Computed values

Co2RuSi3Ti3 in Amm2, orthorhombic by HSE06 (remark: doubtful: it includes the strain energy of another functional's geometry) => heat of formation -0.7 eV atom⁻¹
Ba2IrGaN in P4/mmm by PET-OMat-S (machine-learned potential) => heat of formation -0.4 eV atom⁻¹